First-principles data

tetragonal Ge2HfO8Zr (I-4) by HSE06@PBE => calculated VBM–CBM gap 6.09 eV
tetragonal Cu2PbSnTe4 (I-4) by HSEsol => calculated VBM–CBM gap 0.00 eV
trigonal Mg2O3Zn (P3m1), +1.6% biaxial strain in the (0001) plane, other dimensions held by LDA => calculated VBM–CBM gap 1.78 eV
Cs2FeCdC6N6 (Fm-3m) by GGA-PBEsol => calculated VBM–CBM gap 4.05 eV
monoclinic N6NbTa5 (Cm), -0.5% biaxial strain in the (010) plane by r²SCAN => calculated VBM–CBM gap 0.00 eV
NaS (P63/mmc), at 6 GPa by GGA-PBE => calculated VBM–CBM gap 1.39 eV
orthorhombic BaI3Rb (Pnma) by RPBE => calculated VBM–CBM gap 3.80 eV
monoclinic Hg2O4S (P2/c), -1% biaxial strain in the (001) plane by PBE0@PBE => calculated VBM–CBM gap 3.91 eV